DFT results

ZrRuCo5Ge6 [Cmm2] by MACE-MPA-0 (machine-learned potential) -> heat of formation -0.33 eV per atom
WCoPtNi [Pmmm] by GGA-PBEsol -> heat of formation -0.05 eV per atom
Sr2TiSnO6 [P4/mbm] by TPSS (remark: doubtful: it includes the strain energy of another functional's geometry) -> heat of formation -2.76 eV per atom
Na5LiTe6 [P-62m] by r²SCAN (remark: doubtful: it includes the strain energy of another functional's geometry) -> heat of formation -0.84 eV per atom